Computed values

* the reaction Al(N(CH3)2)3* + RuF5* → Al(N(CH3)2)3F* + RuF4* on Al/Ru-terminated RuAl(110): r2SCAN+rVV10//rev-vdW-DF2 (remark: this method puts whole depositions too far uphill; the energy of spin polarization is rev-vdW-DF2's; the slab's lower magnetic state isn't used) reaction energy with each species adsorbed separately -1.39 eV
* ZnO (P63mc) with Mn on 2.78% of the Zn sites (1.2×10²¹ cm⁻³), periodic array of neutral dopants, at the undoped r2SCAN lattice, no spin-orbit coupling: TASK on r2SCAN geometries (remark: not checked against measurements; the valence band edge is ill-defined) calculated mean energy of the majority-spin in-gap impurity band above the valence band maximum 0.59 eV, calculated lower edge of the majority-spin in-gap impurity band relative to the VBM 0.49 eV, calculated top of the majority-spin in-gap impurity band relative to the VBM 0.69 eV, occupation of the spin-up (majority) impurity band in the bandgap 100 %, Mn character of the majority-spin in-gap impurity band 60 %, weight of the majority-spin in-gap impurity band on the neighbors of Mn 26 %
* gas-phase oxidative addition Rh(C2H4)Cp + SiHCl3 → RhH(SiCl3)(C2H4)Cp: transition-state theory with Eckart tunneling on PW6B95-D3(BJ)//ωB97X-D3(BJ) (remark: the same calculation in ωB97M-V missed its lab check on rates; overstated, as the saddle lies below the reactants; may be far slower at low pressure) log10 of the high-pressure-limit rate constant (cm³ molecule⁻¹ s⁻¹) at 100 °C -11.9, log10 of the high-pressure-limit rate constant (cm³ molecule⁻¹ s⁻¹) at 200 °C -12.7, log10 of the high-pressure-limit rate constant (cm³ molecule⁻¹ s⁻¹) at 300 °C -13.1, log10 of the high-pressure-limit rate constant (cm³ molecule⁻¹ s⁻¹) at 400 °C -13.4
* ordered Hf0.5Zr0.5O2 [Pc], Hf vacancy defect, overall spin moment 1 μB when the defect charge is -3, 0 μB when it is -4: HISS (remark: one charge is never the lowest (negative U); the host also self-traps holes; such barriers missed their lab check, and real ones can be far lower) non-radiative hole-capture barrier by Marcus theory, starting from charge state -4 0.04 eV
* intermediate minimum on the potential energy surface for the gas-phase ligand exchange CuI + TiCl4 → CuCl + TiCl3I, singlet, with both the reactant and the product bonds: ωB97X-D3(BJ) relative entropy at 298 K and 1 bar (vs. separated reactants) -140.0 J/(mol K), length of the additional Cu-Ti bond between the two reactants 2.91 Å, Mayer bond order for the additional inter-reactant Cu-Ti bond 0.12, overall charge on the first reactant's atoms by Hirshfeld (stockholder) partitioning 0.29 e
* interstitial H near the Si3N4/GaN interfaces on both polar faces, 2.3 Å into GaN, measured from its Ga-face (0001) junction with Si3N4 (interface 1), N coordination 1 at defect charge +1, Ga coordination 2 at defect charge -1: TASK (remark: one site in one model; one charge is only metastable; the same calculation in HSE06 missed its lab check) E_t − E_v (+1/0), GaN 3.43 eV
* fluorite PtAl2(110) roughened by 0.5 monolayer of its own atoms on random lattice sites, averaged over 2 configurations, surface cell area 148 Å²: PBEsol+SOC + Boltzmann transport (remark: the same calculation in r2SCAN missed its lab check on pure metals) diffuse scattering fraction 1 - p (0 for specular scattering) 0.748, ⟨Δρ·d⟩ per surface, average over current directions, thick film 11.56 μΩ cm nm, Δρ·d per surface, thick-film limit, I ∥ [1-10] 11.16 μΩ cm nm, Δρ·d per surface, thick-film limit, I ∥ [001] 11.95 μΩ cm nm
* clean (2 × 1) Si(001) surface, band of the umbrella of GeH3 bonded to Si (one mode per cell) at the reacting site after the step GeH4(g) → GeH3* + H* (at the two atoms of one dimer (bare Si and bare Sn)), A_cell = 2.4 nm²: rev-vdW-DF2 (remark: not checked against measurements; the product may have lower forms) integrated IR absorption intensity per cell, polarised along the surface normal 70 km/mol
* hydroxylated TiO2(001) (anatase), 4.7 terminal OH nm⁻², etch step *Ti + *OH + HI(g) → *Ti-I + H2O(g) (HI turning OH into H2O), A = 1.28 nm² per surface cell: r2SCAN+rVV10 product-state length of the new Ti-I bond 2.75 Å
* short-circuited metal-insulator-metal stack (metal: Pt(111), insulator: wurtzite Al0.67Sc0.33N(0001)), 8 cation planes, ordered alloy with zigzag chains of the minority cation, fcc Pt strained to the film, abrupt single-domain model, all outermost cations at the top interface replaced by Sc, polarization pointing away from the top interface: r2SCAN+rVV10 (remark: the same calculation in HSE06 missed its lab check) E_C − E_F at the interface that the polarisation points away from 2.29 eV, φ_Bn at the interface where P points from the film into the electrode 2.11 eV, hole Schottky barrier height with polarization pointing away from the interface 0.87 eV, hole Schottky barrier height with polarization pointing toward the interface 1.05 eV
* β-Si3N4(0001) (NH2: 6.0 nm⁻², NH: 6.0 nm⁻²), etch step (*N)SiF3 + CHF3(g) → *N(CHF2) + SiF4(g) (CHF3 breaking the last Si-N back bond; once the site has reacted with 2 HF), 1.50 nm² slab model: HSE06-D3(BJ)//r2SCAN+rVV10 calculated E_g of the thin slab before reaction, surface states included 4.50 eV, slab HOMO energy vs. vacuum before the reaction step -5.32 eV, E_LUMO − E_vac of the slab before reaction -0.82 eV, calculated gap between the highest occupied and lowest unoccupied levels of the thin slab, surface states included, after the step and loss of any gaseous product 4.47 eV, highest occupied energy level of the slab relative to vacuum after the reaction step and removal of any gaseous product -5.27 eV, lowest unoccupied energy level of the slab relative to vacuum after the reaction step and removal of any gaseous product -0.80 eV
* reduced-density amorphous InGaZnO4 (ρ = 4.75 g cm⁻³), O atom (bonded to 2 In and 1 Zn; 2.22 Å from the defect) at interstitial H (charge -1; as a hydroxyl; nearest metals In at 2.5 Å, Zn at 2.7 Å, Zn at 2.7 Å, In at 3.6 Å and Ga at 3.6 Å): DFT (r2SCAN) (remark: not checked against measurements; a learned potential made the glass; metals trap two of the electrons, and in HSE06 such forms are almost never as stable as charge +1; without the cell's charged background, about 0.2 eV higher per unit of positive charge; with the core hole its sign may differ) initial-state O 1s core-level binding energy shift relative to the O average in the defect-free film -0.41 eV, defect-induced initial-state shift in the O 1s binding energy of the same atom -0.13 eV